Calculated properties

Within GGA-PBEsol, Ru1 Ta2 W1 (space group P4/mmm) is found to have a density of states within about 0.2 eV of the Fermi energy of 0.438 states/eV per atom, an average v_F of 3.823 10⁵ m/s, a modulus of rigidity (Hill average) of 108.0 GPa, an isotropic Young's modulus in the Voigt–Reuss–Hill (VRH) scheme of 285.9 GPa, a stiffness matrix element C11 of 432.9 GPa and a stiffness matrix element C12 of 208.3 GPa. A thin film exposing the (110) face of Co2 Mn1 Si1 (about 8 Å thick) was studied in optB86b-vdW, where its density of states within about 0.2 eV of the Fermi energy equals 0.712 states/eV per atom, its spin polarization near the Fermi level equals 17.80 % and its largest atomic spin magnetic moment equals 3.321 Bohr magnetons. a C1 Hf1 N1 Ti1(11-20) slab (space group R3m) (9.4 Å film) was studied in GGA-PBEsol, where its density of states within about 0.2 eV of the Fermi energy equals 0.394 states/eV per atom. Within revPBE, L12 TiZn3 is found to have a density of states within about 0.2 eV of the Fermi energy of 0.813 states/eV per atom and an average v_F of 3.552 10⁵ m/s. an Ag1 Cd1 In1(110) slab (space group Fmmm) (9.3 Å film) was studied in LDA (remark: doubtful), where its density of states within about 0.2 eV of the Fermi energy equals 0.457 states/eV per atom. Within LDA, a C49-titanium disilicide(001) slab (3.6 Å film) is found to have a density of states within about 0.2 eV of the Fermi energy of 0.769 states/eV per atom. Within LDA, the (010) surface of MoP2 (space group Cmc21) (22.3 Å film) is found to have a density of states within about 0.2 eV of the Fermi energy of 0.232 states/eV per atom. a Co2 Cu3(001) slab (space group Immm) (18.9 Å film) was studied in LDA, where its density of states within about 0.2 eV of the Fermi energy equals 0.930 states/eV per atom, its spin polarization near the Fermi level equals -63.27 % and its largest atomic spin magnetic moment equals 1.691 Bohr magnetons. a Mo1 Ta1 W1(010) slab (space group Cmmm) (6.8 Å film) was studied in GGA-PBE, where its density of states within about 0.2 eV of the Fermi energy equals 1.097 states/eV per atom. Within GGA-PBEsol, the (110) surface of fcc Ir (space group Fm-3m) (16.3 Å film) is found to have a density of states within about 0.2 eV of the Fermi energy of 1.140 states/eV per atom. Within GGA-PBE, the (110) surface of Ru2PtNi (space group P4mm) (7.6 Å film) is found to have a density of states within about 0.2 eV of the Fermi energy of 1.364 states/eV per atom. Within GGA-PBE, a C1 Si3(11-20) slab (space group R3m) (5.1 Å film) is found to have a density of states within about 0.2 eV of the Fermi energy of 0.385 states/eV per atom. Within GGA-PBEsol, a Cd1 Na2 Pb1(110) slab (space group F-43m) (5.3 Å film) is found to have a density of states within about 0.2 eV of the Fermi energy of 0.222 states/eV per atom. Within WC, B1 Fe1 Ni1 (space group Fmmm) is found to have a density of states within about 0.2 eV of the Fermi energy of 0.860 states/eV per atom, a spin polarization near the Fermi level of -7.03 % and a largest atomic spin magnetic moment of 1.542 Bohr magnetons. Within LDA, a C4 Nb1 Zr3(11-20) slab (space group R-3m) (6.6 Å film) is found to have a density of states within about 0.2 eV of the Fermi energy of 0.376 states/eV per atom. A free-standing 2D crystal of Br4 Cr1 Cu1 (space group P2/m) (2 layers) was studied in vdW-DF2, where its density of states within about 0.2 eV of the Fermi energy equals 0.649 states/eV per atom, its spin polarization near the Fermi level equals 90.25 % and its largest atomic spin magnetic moment equals 3.341 Bohr magnetons. an Au1 Cu1 Sn1(001) slab (space group I4/mmm) (12.8 Å film) was studied in GGA-PBE (remark: doubtful), where its density of states within about 0.2 eV of the Fermi energy equals 0.399 states/eV per atom. Ge1 Pb1 (space group F-43m) was studied in PBEsol+D3, where its density of states within about 0.2 eV of the Fermi energy equals 0.200 states/eV per atom and its average v_F equals 7.990 10⁵ m/s. Within GGA-PBEsol, a thin film exposing the (100) face of ordered W0.5Mo0.5 (about 8 Å thick, with Nb for the outermost Mo) is found to have a density of states within about 0.2 eV of the Fermi energy of 1.131 states/eV per atom. A thin film exposing the (110) face of Bi1 Pb1 (about 12 Å thick ({100} on the underlying cubic axes), with Ga for the outermost Pb) was studied in GGA-PBE (remark: doubtful), where its density of states within about 0.2 eV of the Fermi energy equals 0.447 states/eV per atom. A (010) film of TiAl2 (about 12 Å thick, with Co for the outermost Al) was studied in LDA, where its density of states within about 0.2 eV of the Fermi energy equals 0.962 states/eV per atom. Within GGA-PBE, a Ge1 Si1 Ti1(001) slab (space group C2/c) (4.3 Å film) is found to have a density of states within about 0.2 eV of the Fermi energy of 0.779 states/eV per atom. A (100) film of CaN2 (about 9 Å thick) was studied in GGA-PBE, where its density of states within about 0.2 eV of the Fermi energy equals 0.596 states/eV per atom. a praseodymium(0001) slab (space group P63/mmc) (8.3 Å film) was studied in r²SCAN+rVV10, where its density of states within about 0.2 eV of the Fermi energy equals 3.342 states/eV per atom, its spin polarization near the Fermi level equals 77.29 % and its largest atomic spin magnetic moment equals 2.994 Bohr magnetons. an Al1 Mo1(100) slab (space group Cmmm) (9.9 Å film) was studied in GGA-PBE (remark: doubtful), where its density of states within about 0.2 eV of the Fermi energy equals 0.824 states/eV per atom. A free-standing 2D crystal of S4 Sn1 V1 (space group P2/m) (2 layers) was studied in LDA, where its density of states within about 0.2 eV of the Fermi energy equals 0.439 states/eV per atom, its spin polarization near the Fermi level equals 38.87 % and its largest atomic spin magnetic moment equals 0.588 Bohr magnetons. Within optB88-vdW, ordered Hf0.5Ti0.5MoSi2 (space group C2/m) is found to have a density of states within about 0.2 eV of the Fermi energy of 0.280 states/eV per atom. Within LDA, Pt2Si3 (space group P63/mmc) is found to have a density of states within about 0.2 eV of the Fermi energy of 0.317 states/eV per atom. Within r²SCAN, a face-centered cubic zirconium(111) slab (12.9 Å film) is found to have a density of states within about 0.2 eV of the Fermi energy of 1.393 states/eV per atom. Within revPBE, a (001) film of Ag (about 12 Å thick, with Au for the outermost Ag) is found to have a density of states within about 0.2 eV of the Fermi energy of 0.254 states/eV per atom. Within WC, a free-standing 2D crystal of Pd1 S6 W1 Zr1 (space group Cm) (2 layers) is found to have a density of states within about 0.2 eV of the Fermi energy of 0.191 states/eV per atom. A thin film exposing the (001) face of cobalt (about 9 Å thick) was studied in GGA-PBEsol, where its density of states within about 0.2 eV of the Fermi energy equals 1.183 states/eV per atom, its spin polarization near the Fermi level equals -75.65 % and its largest atomic spin magnetic moment equals 1.826 Bohr magnetons.